Calculated properties

Within HSE06 on r2SCAN geometries, an O atom (bonded to 1 In, 2 Ga and 1 Zn; 3.45 Å from the defect) at an O vacancy holding two H (charge +2; as one H on metal and a hydroxyl; the missing O was bonded to 2 In, 1 Ga and 1 Zn; nearest metals Ga at 2.0 Å, In at 2.2 Å, Zn at 2.5 Å, In at 2.5 Å and Zn at 3.2 Å) in amorphous InGaZnO4 (remark: such values missed their lab check; a learned potential made the glass) is found to have an electric quadrupole coupling constant C_Q of the O-17 nucleus of -2.90 MHz.